DFT results

Calculations on GeClBr2⁺ formation from gas-phase GeCl2Br2 (e⁻ + GeCl2Br2 → GeClBr2⁺ + Cl + 2e⁻) with PBE0-D3(BJ)//ωB97X-D3(BJ) (remark: not checked against measurements) yield a minimum energy thermochemically required for the reaction at 0 K of 11.88 eV.

With PBEsol ΔSCF on r²SCAN+rVV10 geometries, we obtain for a C atom (bonded to N and 2 C; 2.1 Å above the adsorbate-free surface's top heavy atom) of intact adsorbed benzotriazole on 0.25 ML O(hcp)/Ru(0001)-(2×2) (coverage 0.99 per nm²) (remark: its lab check passed, but had no case like this) a BE(C 1s) relative to the Fermi edge with single-line experimental calibration of 285.43 eV.

With rev-vdW-DF2, we obtain for Ti(CH3)Cl3* + H* → Ti(CH3)Cl2* + HCl* over the Al-terminated γ-TiAl (110) surface (remark: this method missed its lab check) an activation energy relative to the separately adsorbed reactants of 2.23 eV.

Calculations on the etch step Cl2(g) → Cl (on 1 Al) + Cl (on 1 O) (Cl2 breaking its Cl-Cl bond) on adsorbate-free α-Al2O3(0001) (1.37 nm² cell) with r²SCAN+rVV10 (remark: not checked against measurements) yield a ΔE_ads before reaction (negative if bound) of -0.67 eV and an E(product) − E(separated reactants) of -0.96 eV.

Calculations on CH3CH(CH2)NCH adsorbed on Al/Co-terminated CoAl(110) with optB88-vdW//rev-vdW-DF2 (remark: the same calculation in rev-vdW-DF2 missed its lab check) yield a formation energy E_f with respect to gaseous CH4, NH3 and H2 of 2.89 eV.

Calculations on an O atom (neighbours Zn at 1.82 Å (which has 3 O), Zn at 2.00 Å (4 O), Zn at 2.06 Å (4 O), Zn at 2.16 Å (4 O); 2.46 Å from the defect) at an O vacancy (charge +2; the missing O was bonded to 4 Zn; nearest metals Zn at 2.1 Å, Zn at 2.3 Å, Zn at 2.3 Å, Zn at 2.4 Å and Zn at 2.9 Å) in a-Ga-Zn-O (cation ratio Ga:Zn = 1:5) with HSE06 on r²SCAN geometries (remark: such values missed their lab check; a learned potential made the glass) yield a ¹⁷O quadrupole coupling constant (C_Q) of -1.68 MHz and a ηQ of 0.62.

Calculations on an N atom (in C2H6N; bonded to 2 C, and to Si of the surface) of reacted Ta(NMe2)5 (split into C6H18N3Ta (on Si) and 2 × C2H6N (on Si)) on bare Si(100) slab with p(2×2) dimer buckling (coverage 0.85 per nm²) with PBEsol ΔSCF on r²SCAN+rVV10 geometries (remark: not checked against measurements; other products may be lower) yield a core-level N 1s binding-energy shift (relative to N bonded to 2 C and Ta in gaseous Ta(NMe2)5, the mean over its unlike such atoms) of 0.46 eV.

Calculations on the gas-phase dissociative electron attachment e⁻ + GeMe3(OH) → GeMe3 + OH⁻ with r²SCAN-D4//ωB97X-D3(BJ) (remark: not checked against measurements) yield a minimum energy thermochemically required for the reaction at 0 K of 2.78 eV.

With r²SCAN+rVV10, we obtain for an α-In2Se3/α-In2Se3 bilayer (top layer fourfold side up, bottom layer fourfold side down) undergoing interlayer translation from AbBcA BaCcB to AbBcA CbAaC (under a vertical pressure of 8 GPa, sites lettered from the bottom, anions in capitals) (remark: not checked against measurements) a magnitude of the electrostatic potential step across a lone α-In2Se3 layer on this lattice of 1.364 V.

With r²SCAN+rVV10, we obtain for the reaction C5H13O3Si* + H2 → C5H14O3Si + H* at a full inhibitor layer of trimethoxy(propyl)silane (bound by Si(nPr)(OMe)3 + H* → SiC5H13O2* + CH4O; 2.0 per nm²) on amorphous TiO2 surface bearing 4.1 OH groups per nm² (1.46 nm² cell) (remark: one patch of a glass that a learned potential made) a dTS(H–O) of the bond formed in the reaction of 1.02 angstrom, a dTS(H–Ti) of the bond formed in the reaction of 1.77 angstrom, an interatomic H–H distance at the TS for a bond that breaks of 1.30 angstrom, a shorter of the two scissile oxygen–titanium bond distances at the transition state of 2.26 angstrom, an oxygen–titanium distance in the transition state for the longer of the two such bonds broken in the reaction of 2.68 angstrom and a lower bound for the imaginary normal-mode frequency of the first-order saddle point of 38 cm^-1.

Calculations on the reaction SiHCl* → SiH* + Cl* on Co(0001) with harmonic transition-state theory on rev-vdW-DF2 (remark: this method missed its lab check on barriers) yield a base-10 logarithm of the forward reaction rate constant in s⁻¹ at 200 °C of 11.8, a base-10 logarithm of the forward reaction rate constant in s⁻¹ at 300 °C of 11.9, a base-10 logarithm of the forward reaction rate constant in s⁻¹ at 400 °C of 11.9 and a common logarithm of the rate constant of the back reaction in s⁻¹ per site, at 300 °C and unit coverages of 7.4.

Calculations on an O atom (neighbours Zn at 1.88 Å (which has 4 O), In at 2.05 Å (4 O), In at 2.17 Å (6 O); 2.76 Å from the defect) at interstitial H (charge -1; as H on metal; nearest metals In at 2.0 Å, In at 2.0 Å, In at 2.3 Å, Zn at 3.0 Å and Zn at 3.0 Å) in amorphous indium gallium zinc oxide with an atomic ratio of In:Ga:Zn = 4:2:3 with LAK ΔSCF on r²SCAN geometries (remark: not checked against measurements; a learned potential made the glass; usually not the lowest form at this charge; includes a lasting rearrangement of the glass; without the cell's charged background, about 0.2 eV higher per unit of positive charge) yield a core-electron binding energy shift ΔCEBE of O 1s from the O mean in the defect-free film of -0.83 eV.

With LAK + Boltzmann transport, we obtain for fcc Rh(111) with 8.0 × 10¹⁴ O atoms/cm², randomly deposited and annealed (mean of 2 samples, 100 Å² surface cell) (remark: the same calculation in r2SCAN missed its lab check) a 1 − p, with p the Fuchs specularity parameter (0 for specular reflection) of 0.910 and a resistivity size-effect coefficient per surface, Δρ × t, thick-film limit of 4.71 μΩ cm nm.

With DD-PBE0, we obtain for a peroxide-type STH defect (q = +2) in a-InGaZnO (In/Ga/Zn = 1/1/2) (on atoms within a few Å of an O site at the top of the valence band, originally bonded to Zn at 1.83 Å, Zn at 1.91 Å, Zn at 1.92 Å, Fermi level at the conduction band minimum, against the perfect film) (remark: a learned potential made the glass; not checked against measurements, and a related check on crystals missed; one site in one model) a defect formation energy, q = +2 of 4.63 eV.

Calculations on an O atom (bonded to 2 In and 1 Ga; 3.33 Å from the defect) (the lower in coupling of 2 such) at an O vacancy holding two H (charge +2; as one H on metal and a hydroxyl; the missing O was bonded to 3 In and 1 Ga; nearest metals In at 2.1 Å, Ga at 2.1 Å, In at 2.4 Å, In at 2.6 Å and In at 3.3 Å) in amorphous In-Ga oxide (In:Ga = 2:1) with HSE06 on r²SCAN geometries (remark: such values missed their lab check; a learned potential made the glass) yield a ¹⁷O quadrupole coupling constant (C_Q) of 3.08 MHz.

Calculations on a Hf atom (bonded to 4 O at 2.03 to 2.15 Å and 2 W at 3.18 to 3.39 Å; 2.2 Å into the orthorhombic Hf0.5Zr0.5O2 from the electrode's outer plane that the polarization points towards) in a stack of orthorhombic Hf0.5Zr0.5O2 film between (001)-oriented tungsten electrodes with LAK ΔSCF on r²SCAN geometries (remark: atoms' shifts narrowly missed their lab check; one small model of the interface; the oxide's binding energies are probably too high) yield a Hf 4f binding energy relative to gas-phase HfF4 (solid referenced to the Fermi level, gas to the vacuum level) of -9.25 eV.

With rev-vdW-DF2//r²SCAN+rVV10, we obtain for HF adsorbed on bare monoclinic ZrO2(001) (coverage 0.93 per nm², reacted: split into F (on Zr) and H (on O), 1 F-H bond opened) (remark: not checked against measurements; the surface is metastable, as it has a lower form) an energy change on reactive adsorption of the gas-phase molecule (negative if exothermic) of -2.71 eV.

With r²SCAN+rVV10, we obtain for the RP-type layered perovskite Ca4Ti3O10 (stress-free, space group P21/c) (remark: not checked against measurements; the Ruddlesden-Popper cell can't hold tilts that may lower it) an average length of the bonds to calcium of 2.434 angstrom, a shortest Ca bond length of 2.272 angstrom, an effective CN of Ca atoms of 6.9, a max. Ca displacement from ideal site of 0.23 angstrom, an average length of the bonds to titanium of 1.951 angstrom and a shortest Ti bond length of 1.924 angstrom.

Calculations on Au_Ta substitutional defect in amorphous TaC (mean over sites) with r²SCAN (remark: a learned potential made the glass) yield a QB(Au) of -0.30 e, a V_Bader(Au) of 19.2 Å³, a μ(Au) of 0.0 Bohr magnetons and a shortest interatomic distance from Au of 2.21 angstrom.

With r²SCAN, we obtain for substitutional Te on the As site at the As-core 90° Shockley partial in GaAs [F-43m] (Burgers vector 1/6⟨112⟩, line along ⟨110⟩, glide plane (111), core structure: glide set, with the double-period reconstruction, one defect per 16.0 Å of line) (remark: not checked against measurements; includes the potential of a charged line, which depends on the cell) an ε(+1/-1) − E_VBM,bulk at the core of 0.30 eV, an ε(-1/-2) − E_VBM,bulk at the core of 0.48 eV and an ε(-2/-3) − E_VBM,bulk at the core of 0.70 eV.

With r²SCAN, we obtain for wurtzite GaN doped with 33.3% La on the cation sites ((0001) film at +3% biaxial strain, one quasi-random Ga32La16N48 cell) (remark: not checked against measurements) a lattice constant a of 3.548 angstrom and a unit-cell parameter c of 5.372 angstrom.

With optB88-vdW//rev-vdW-DF2, we obtain for SiBr3CH3* → SiBr3* + CH3* on W(110) (remark: the same calculation in rev-vdW-DF2 missed its lab check; the path may rise further; only an estimate, as no saddle converged; further bonds break past the saddle) a forward barrier Ea,fwd, referenced to the adsorbed reactant of 0.11 eV and an ETS relative to the gas-phase reactant of -0.84 eV.

With LAK on r²SCAN+rVV10 geometries, we obtain for 2H-phase WSe2 (P63/mmc) with 1.56% P-for-Se substitution (dopant concentration 5.0×10²⁰ cm⁻³) (bulk layered crystal, periodic array of neutral dopants, at the undoped r2SCAN+rVV10 lattice, no spin-orbit coupling) (remark: not checked against measurements) a hole–dopant scattering potential (rms matrix element × cell volume) for states 0.95 Å⁻¹ apart and 0.27 eV from the band edge of 4 eV Å³.

With LAK on r²SCAN geometries, we obtain for an In atom (neighbours O at 2.16, 2.20, 2.22, 2.23 and 2.23 Å; H at 1.90 Å; nearest metal In at 3.19 Å; 1.9 Å from the defect) at an O vacancy holding two H (charge 0; as two H on metals; the missing O was bonded to 4 In; nearest metals In at 2.1 Å, In at 2.1 Å, In at 2.3 Å, In at 2.5 Å and In at 3.5 Å) in amorphous In-Zn oxide (In:Zn = 1:1) (remark: such values missed their lab check, which had only other elements; a learned potential made the glass; includes a lasting rearrangement of the glass) an indium-115 quadrupolar coupling C_Q of 101 MHz and a ηQ of 0.43.

With PBE0-D3(BJ)//ωB97X-D3(BJ), we obtain for the gas-phase dissociative ionization e⁻ + CFI2 → CI2 + F⁺ + 2 e⁻ (remark: not checked against measurements) a minimum energy thermochemically required for the reaction at 0 K of 21.86 eV.

Calculations on Mo at the coincidence interface of Ru(0001) with β-Si3N4(0001) (one solute atom per 1.58 nm², matched at 25:3 surface cells, rotated by 30°, Si3N4 strained by 2.6% and 2.6%) with r²SCAN (remark: this method missed its lab check; an idealized interface, with no sites tried inside the Si3N4; may not be fully relaxed; includes a transfer of charge that parted faces wouldn't have) yield a change in Griffith work of interfacial separation per solute atom (Rice-Wang, negative if embrittling), solute on the Si3N4 fracture surface of 2.49 eV and a ΔW_sep (solute on the Si3N4 fracture surface) of 0.25 J m-2.

Calculations on gaseous BF(NH3) (name: amminefluoroboron) with ωB97M-V//ωB97X-D3(BJ) yield a contribution of boron 2s atomic orbitals to the molecular orbital that loses an electron on vertical ionization of 50 %, a contribution of nitrogen 2p atomic orbitals to the molecular orbital that loses an electron on vertical ionization of 26 %, a contribution of boron 2p atomic orbitals to the molecular orbital that loses an electron on vertical ionization of 14 % and a r_rms of the orbital vacated on vertical ionisation of 1.8 angstrom.

With transition-state theory with Eckart tunneling on ωB97M-V//ωB97X-D3(BJ), we obtain for the gas-phase protolysis Zn(C2H5)2 + (CH3)2NNH2 → Zn(CH3N(CH3)NH)(C2H5) + C2H6 (remark: this method missed its lab check on rates) a log10 rate constant (cm3 molecule-1 s-1, 100 °C, high-P limit) of -27.4, a log10 rate constant (cm3 molecule-1 s-1, 200 °C, high-P limit) of -25.1, a log10 rate constant (cm3 molecule-1 s-1, 300 °C, high-P limit) of -23.5 and a log10 rate constant (cm3 molecule-1 s-1, 400 °C, high-P limit) of -22.3.

Calculations on a Zn atom (bonded to 3 O and 1 H; to 4 O without the defect; 1.76 Å from the defect) at an O vacancy holding one H (charge +1; as H on metal; the missing O was bonded to 1 In and 3 Zn; nearest metals Zn at 1.9 Å, Zn at 1.9 Å, Zn at 2.3 Å, In at 2.4 Å and Ga at 3.6 Å) in amorphous InGaZnO4 (cooled at 270 K/ps) with HSE06 on r²SCAN geometries (remark: such values missed their lab check; a learned potential made the glass) yield a ⁶⁷Zn C_Q of 19.6 MHz.

Calculations on an O atom (neighbours In at 2.03 Å (which has 4 O), In at 2.15 Å (5 O), In at 2.36 Å (6 O); 1.37 Å from the defect) at an O vacancy (charge +2; the missing O was bonded to 3 In; nearest metals In at 2.1 Å, In at 2.3 Å, In at 2.5 Å, In at 2.9 Å and In at 3.4 Å) in amorphous indium gallium zinc oxide with an atomic ratio of In:Ga:Zn = 10:1:1 with HSE06 on r²SCAN geometries (remark: such values missed their lab check; a learned potential made the glass) yield a ¹⁷O quadrupole coupling constant (C_Q) of -3.19 MHz and a ηQ of 0.70.

With RPBE, we obtain for an isolated Au adatom at the A step of stepped Al(111) (square microfacet) an E(step foot) − E(terrace) of -0.564 eV.

With HSE06, we obtain for one added water molecule (whole or as two hydroxyls) in amorphous In-Ga oxide (In:Ga = 3:1) (at a site beside a void where it rests at charge 0 as two hydroxyls, with O bonded to Ga at 1.97 Å, In at 2.23 Å, In at 2.63 Å, and O bonded to Ga at 1.91 Å, In at 2.28 Å) (remark: a learned potential made the glass; not checked against measurements, and a related check on crystals missed; one site in one model) an E(2 OH) − E(intact molecule) of -0.86 eV.